Sc<sub>2</sub>TiSiO<sub>7</sub> in No. 8
functional: DFT-PBE
remark: doubtful: it includes the strain energy of another functional's geometry
formation energy: -3.19 eV per atom

Pb<sub>2</sub>SSe in No. 129
functional: DFT (LDA)
formation energy: -0.64 eV per atom

WMo<sub>2</sub>C<sub>3</sub> in No. 187
functional: DFT-PBEsol
remark: doubtful: it includes the strain energy of another functional's geometry
formation energy: -0.26 eV per atom

VCoSi in No. 62
functional: PET-OMat-S (machine-learned potential)
formation energy: -0.59 eV per atom

TaW3 in Cmmm
functional: PET-OMat-S (machine-learned potential)
formation energy: -0.05 eV per atom

ZnSnBr<sub>6</sub> in No. 146
functional: DFT (LDA)
remark: doubtful: it includes the strain energy of another functional's geometry
formation energy: -1.02 eV per atom

CrI<sub>3</sub>, 2D sheet
functional: WC
remark: doubtful: it includes the strain energy of another functional's geometry
formation energy: -0.62 eV per atom

In7N2P5 in Cm
functional: DFT-PBEsol
remark: doubtful: it includes the strain energy of another functional's geometry
formation energy: -0.04 eV per atom

SnGeSi<sub>6</sub>O<sub>16</sub> in No. 5
functional: DFT-PBEsol
formation energy: -2.54 eV per atom

B19 MoPt
functional: DFT (LDA)
formation energy: -0.37 eV per atom

YNiRh<sub>4</sub> in No. 65
functional: DFT-PBE
formation energy: -0.32 eV per atom

scheelite-type ZrGeO<sub>4</sub>
functional: WC
remark: doubtful: it includes the strain energy of another functional's geometry
formation energy: -2.65 eV per atom

Sc2Ge2Se5 in P-3m1
functional: rev-vdW-DF2
formation energy: -1.03 eV per atom

WCTe in No. 36
functional: PBE+D3(BJ)
formation energy: 0.58 eV per atom

Y<sub>2</sub>Ni<sub>2</sub>Ge in No. 71
functional: PET-OMat-S (machine-learned potential)
formation energy: -0.63 eV per atom

LiI in No. 186
functional: PBE+D2
remark: doubtful: it includes the strain energy of another functional's geometry
formation energy: -1.56 eV per atom
lab value: LiI (NaCl type, Fm-3m): formation enthalpy -64.6 kcal/mol (298 K)

SnCSi<sub>22</sub> in No. 38
functional: AM05
formation energy: 0.08 eV per atom

chalcopyrite CuAlSe<sub>2</sub>
functional: DFT (LDA)
formation energy: -0.62 eV per atom

HgZn4S5 in R3m
functional: SevenNet-0 (machine-learned potential)
formation energy: -0.65 eV per atom

Nb<sub>2</sub>O<sub>5</sub> in No. 8
functional: PBE+rVV10L
remark: doubtful: it includes the strain energy of another functional's geometry
formation energy: -2.69 eV per atom
lab value: Nb2O5 (phase not stated): formation enthalpy -454 kcal/mol (298 K)

Sn3Se2S4 in P-1
functional: PBEsol+D3
remark: doubtful: it includes the strain energy of another functional's geometry
formation energy: -0.52 eV per atom

CaSc2Te2Se2 in P2/m
functional: DFT-PBEsol
formation energy: -1.55 eV per atom

Y<sub>4</sub>Sc<sub>2</sub>AlInN<sub>8</sub> in No. 6
functional: MACE-MPA-0 (machine-learned potential)
formation energy: -1.38 eV per atom

Hf<sub>2</sub>ZrSnO<sub>8</sub> in No. 47
functional: DFT-PBEsol
formation energy: -3.13 eV per atom